{"formula": "melt-quenched amorphous InGaZnO4 (quench rate 3 K/ps)", "case": "O atom (neighbours Ga at 1.84 Å (which has 4 O), Ga at 1.86 Å (4 O), Zn at 2.07 Å (5 O); H at 2.27 Å; 2.27 Å from the defect) at interstitial H (charge -1; as H on metal; nearest metals In at 1.8 Å, Ga at 1.9 Å, Ga at 2.5 Å, Ga at 2.8 Å and In at 3.8 Å)", "xc": "r2SCAN meta-GGA", "remark": "such values missed their lab check; a learned potential made the glass; usually not the lowest form at this charge; includes a lasting rearrangement of the glass", "¹⁷O NMR quadrupolar coupling parameter C_Q [MHz]": -3.68, "asymmetry parameter η of the electric field gradient tensor": 0.74}